Calculated properties

compound  space group  case  functional  remark  result  experimental value
ordered CuS0.5Se0.5  P3m1  +0.75% isotropic strain within the (0001) plane  LDA  -  calculated energy band gap 0.00 eV  -
Ta5NbN6  Pmm2  -  WC  -  average DOS within approximately ±0.4 eV of the Fermi level 0.081 states/eV per atom  -
ZrTiMoN3  P3m1  -  GGA-PBE  -  atomic volume 10.6 A^3/atom  -
ZrTi6PtSi8  Pm  +0.75% uniaxial strain along [001]  r²SCAN  -  lattice constant a 5.011 Å; b lattice parameter 3.673 Å; lattice parameter c 13.21 Å; mass density 5.450 g/cm³; average distance from each atom to its closest neighbor 2.488 Å; distance from silicon to the closest atom in its first coordination shell 2.399 Å  -
Sr2TiPbO6  P4/mmm  -  SCAN  doubtful: it includes the strain energy of another functional's geometry  E_f -2.63 eV atom⁻¹  -
Al5P2As3  Imm2  on the lattice of Ga5P2As3  r²SCAN  -  average distance from each atom to its closest neighbor 2.393 Å; ⟨d⟩ from the Al site to its 4 NNs 2.417 Å  -
Pt2NiCd  C2/m  -  LDA  -  E_f -0.12 eV atom⁻¹  -
CuZnS2  C2/m  -  PBE+D3  -  calculated energy band gap 0.00 eV  -
Zn3TlPAs2  P-6m2  -1% biaxial strain in the (0001) plane  GGA-PBEsol  -  average DOS within approximately ±0.2 eV of the Fermi level 0.373 states/eV per atom; E(ε) − E(0) 2.063 meV atom⁻¹  -
3C-SiC  -  +1.5% uniaxial deformation along [110]  GW (G0W0@PBE)  -  calculated energy band gap 2.09 eV  unstrained SiC (3C, F-43m): band gap 2.2 eV (298 K)
InAl2GaP3Sb  P1  lattice fixed to that of InAl2GaAs3Sb  vdW-DF-cx  -  hole eff. mass (directional harmonic avg.) 0.166 m_0  -
TiTaC2  Pmmn  -  GGA-PBEsol  -  frequency of the lowest Γ-point optical mode (negative values denote imaginary frequencies) 132.0 cm⁻¹  -
Pt3Pd5  Cmm2  +1% isotropic strain within the (001) plane  MACE-MPA-0 (machine-learned potential)  -  E(ε) − E(0) 2.857 meV atom⁻¹; mean biaxial stress (tension positive) 2.944 GPa  -
ordered GaP0.5Sb0.5  P3m1  under 3 GPa pressure  LDA  without LO-TO splitting  highest-frequency Γ mode without LO–TO splitting 366 cm⁻¹  -
ordered Pb3P0.5As1.5  R-3m  +1.5% isotropic strain within the (0001) plane  GGA-PBEsol  doubtful: the k-mesh, or the interpolation on it, may be too coarse  total density of states (TDOS) at EF 0.154 states/eV per atom  -
Ge5SSeTe3  Cm  +3% uniaxial deformation along [010]  GGA-PBE  -  hole eff. mass (directional harmonic avg.) 0.210 m_0; E(ε) − E(0) 4.576 meV atom⁻¹; σ (uniaxial, tension positive) 1.976 GPa  -
IrCo2  Immm  -  revPBE  -  average DOS within approximately ±0.4 eV of the Fermi level 1.407 states/eV per atom; maximum local spin moment 1.318 μB  -
GeSi3O8  C2  -1.5% uniaxial strain along [010], other dimensions held  GLLB-SC  -  calculated minimum vertical band gap 8.305 eV  -
Re2CuGa  P4/mmm  -  optB88-vdW  -  calculated energy band gap 0.00 eV  -
Fe9PtNi2  P4/mmm  under 10 GPa pressure  GGA-PBE  -  average DOS within approximately ±0.4 eV of the Fermi level 1.325 states/eV per atom; near-EF spin polarization 11.05 %; maximum local spin moment 2.326 μB  -
RhCuAl  P3m1  -  GGA-PBEsol  -  average DOS within approximately ±0.2 eV of the Fermi level 0.464 states/eV per atom; mean Fermi speed 5.431 10⁵ m/s  -
TaWN2  P3m1  +3% (11-20) biaxial strain, out-of-plane dimension fixed  GGA-PBE  -  average distance from each atom to its closest neighbor 2.029 Å; distance from tungsten to the closest atom in its first coordination shell 2.015 Å; largest W–ligand distance in the first coordination shell 2.159 Å  -
KCuCl3  Pm-3m  lattice fixed to that of KCdCl3  revPBE+D3(BJ)  -  magnetic moment per atom 0.00 μB per atom  -
HfSnTe4  P2/m  -  rev-vdW-DF2  -  calculated energy band gap 0.00 eV  -
L10 MnGa  P4/mmm  -  r²SCAN  -  magnetic moment per atom 1.45 μB per atom  -
ordered GaP0.75As0.25  Cm  -  PBE+D3(BJ)  doubtful: it includes the strain energy of another functional's geometry  E_f -0.37 eV atom⁻¹  -
ZrNbO4  P-4m2  -  GGA-PBEsol  -  E_f -2.96 eV atom⁻¹  -
Hf2ZrGeO8  P2  -  r²SCAN  doubtful  hole eff. mass (directional harmonic avg.) 4.043 m_0  -
Au3NiSn4  P-3m1  -  GGA-PBE  -  average DOS within approximately ±0.2 eV of the Fermi level 0.349 states/eV per atom  -
CuCdInO3  P3m1  -  r²SCAN  -  atomic volume 12.3 A^3/atom  -
Sn2SO  -  sheet  GGA-PBEsol  doubtful  ionization potential 5.11 eV  -
HfGeO4  Cmmm  -  GGA-PBE  -  electron effective mass 0.32 m_0  -